Calculated properties

Task: estimate the DFT-PBE result for the (11-20) surface of AlBAs2 (space group R3m) (9.3 Å film).
Answer: CBM depth below vacuum 4.48 eV

Task: estimate the DFT-PBE result for the (11-20) surface plane of CGeSiSn (space group #160) (3.7 Å thin film).
Answer: CBM depth below vacuum 3.94 eV

Task: estimate the HSE06@PBE result for the (110) surface plane of zinc-blende GeSi (7.9 Å film with H-terminated surfaces).
Answer: CBM depth below vacuum 3.06 eV

Q: What does DFT-PBE give for the (10-10) surface plane of C2HfZr (space group #166) (3.8 Å thin film)?
A: The CBM depth below vacuum is 3.18 eV.

Q: What does DFT (LDA) give for the (010) surface plane of O4SiSn (space group #65) (6.5 Å thin film)?
A: The CBM depth below vacuum is 6.29 eV.

Q: What does DFT (LDA) give for an ultrathin sheet of r-boron nitride (3 ML) (remark: doubtful)?
A: The CBM depth below vacuum is 1.76 eV.
As measured, BN (cubic, F-43m) has an electron affinity of -0.3 eV.

Q: What does DFT (r2SCAN) give for the (110) surface plane of zinc-blende boron phosphide (space group #216) (14.4 Å thin film)?
A: The CBM depth below vacuum is 5.09 eV.

Task: estimate the DFT-PBE result for the (11-20) surface of NaNbO3 (space group R3c) (8.2 Å film).
Answer: CBM depth below vacuum 3.80 eV

Task: estimate the r²SCAN+rVV10 result for the (001) surface plane of Ge2O6Ti (space group #5) (17.3 Å thin film).
Answer: CBM depth below vacuum 4.54 eV

Q: What does DFT-PBEsol give for the (0001) surface plane of GeSb2Se2Te2 (space group #166) (13.0 Å thin film)?
A: The CBM depth below vacuum is 3.84 eV.

Q: What does hybrid DFT (HSE06) give for a neutral Te-on-Se antisite in a sheet of BiSbSeTe2 (35-atom cell) (remark: doubtful)?
A: The CBM depth below vacuum is 4.38 eV.

Q: What does rev-vdW-DF2 give for a neutral Se vacancy in a sheet of Ga2SSe (supercell of 36 atoms) (remark: doubtful)?
A: The CBM depth below vacuum is 5.03 eV.

Q: What does DFT-PBE give for the (110) surface of LiCuH2 (space group I-42d) (7.5 Å film)?
A: The CBM depth below vacuum is 2.60 eV.

Task: estimate the HSE06+D3(BJ) result for a sheet of CdI2-type MgI2 (space group P-3m1) (1 layer).
Answer: CBM depth below vacuum 2.43 eV

Q: What does HSE06@PBE give for a sheet of γ-GaSe (space group R3m) (4 layers) (remark: doubtful)?
A: The CBM depth below vacuum is 3.82 eV.
Experimentally, GaSe (phase not stated) has an electron affinity of 3.35 eV.

Q: What does RPBE give for the (110) surface plane of cubic boron antimonide (7.5 Å thin film)?
A: The CBM depth below vacuum is 4.36 eV.

Task: estimate the RPBE result for the (11-20) surface of CdHgS2 (space group P3m1) (4.2 Å film).
Answer: CBM depth below vacuum 3.95 eV

Q: What does DFT-PBE give for the (11-20) surface of InGaSb2 (space group P3m1) (4.5 Å film)?
A: The CBM depth below vacuum is 3.71 eV.

Q: What does DFT-PBEsol give for a (0001) film of Ba3GaN3 (about 8 Å thick (on the ordered crystal's own axes), with In for the outermost Ga)?
A: The CBM depth below vacuum is 2.49 eV.

Q: What does DFT-PBEsol give for the (0001) surface plane of beta-silicon nitride (4.4 Å thin film)?
A: The CBM depth below vacuum is 4.65 eV.
Experimentally, Si3N4 (amorphous) has an electron affinity of 2.1 eV.

Task: estimate the DFT-PBEsol result for the (001) surface plane of monoclinic AlGaO3 (space group #12) (22.2 Å thin film).
Answer: CBM depth below vacuum 4.76 eV

Q: What does optB88-vdW give for a sheet of rhombohedral Sb2Se3 (space group R-3m) (2 layers)?
A: The CBM depth below vacuum is 5.13 eV.
Measurements on Sb2Se3 (Pnma) find an electron affinity of 4.15 eV.

Task: estimate the hybrid DFT (HSE06) result for the (10-10) surface plane of wurtzite aluminum arsenide (10.4 Å thin film).
Answer: CBM depth below vacuum 3.53 eV
Measurements on AlAs (F-43m) find an electron affinity of 3.5 eV (300 K).

Q: What does rev-vdW-DF2 give for an ultrathin sheet of Br2CrGaS2 (space group #25) (2 ML) (remark: doubtful)?
A: The CBM depth below vacuum is 5.67 eV.